[r²SCAN+D3(BJ)] Cs2CaBrClI2 (Immm): volume = 42.1 Å³/atom
[r²SCAN-L] MgZr4Cu (P4/mmm): volume = 21.2 Å³/atom
[PBEsol] KAg2 (Imma): calculated band gap = 0.00 eV
[MACE-MPA-0 (machine-learned potential)] ordered Sc2Sn0.5Si0.5O2 (Cmmm): energy of formation = -2.47 eV/atom
[HSE06] SrMg4Sc (F-43m), +2.4% uniaxial strain along [110], other dimensions held: density of states within about 0.2 eV of the Fermi level = 0.596 states/eV per atom, energy relative to the unstrained cell = 2.782 meV/atom, uniaxial stress, positive in tension = 1.435 GPa
[v2-sregTM] IrRhPt10 (C2/m): density of states within about 0.4 eV of the Fermi level = 1.491 states/eV per atom
[PET-OMat-S (machine-learned potential)] NaI2 (C2/m): volume = 41.0 Å³/atom
[PET-OMat-S (machine-learned potential)] LuTi2InC (P4/mmm): bulk modulus = 120 GPa
[MACE-MPA-0 (machine-learned potential)] BaZnGe (P63/mmc), +2.4% biaxial strain in the (0001) plane, other dimensions held: energy relative to the unstrained cell = 11.19 meV/atom, mean in-plane stress, positive in tension = 2.462 GPa
[r2SCAN] SrCa5P3At3 (Cm): shortest distance from P to its first shell of neighbours = 2.851 Å, longest distance from P to its first shell of neighbours = 3.006 Å
[HSE06] Gd3ScO (Pm-3m), at 6 GPa (remark: not the ground state): net moment = 4.75 μB/atom
[PET-OMAD-S (machine-learned potential)] Ta3GaC2 (P63/mmc): elastic constant C44 = 149.8 GPa, Poisson's ratio (Hill average) = 0.276, longitudinal speed of sound in a polycrystal = 5.162 km/s, transverse speed of sound in a polycrystal = 2.871 km/s, elastic Debye temperature = 405.0 K